First-principles data

Compound & Space group & Theory & Shear modulus [GPa] & Young's modulus [GPa] & Poisson ratio & Density [g/cm³] & Hydrostatic bulk modulus [GPa] & Universal anisotropy index \\
\hline
Fe13Ir3 & P4/mmm & r²SCAN & 92.6 & 242 & 0.30 & 10.9 & 206 & 0.50 \\
PdSbTe4 & P2/m & r2SCAN+rVV10 & 16.9 & 45.6 & 0.35 & 7.37 & 47.3 & 3.7 \\